Calculated properties

RuGe in P6/mmm, on the lattice of FeGe by HISS (remark: without LO-TO splitting) -> top optical phonon 358 cm-1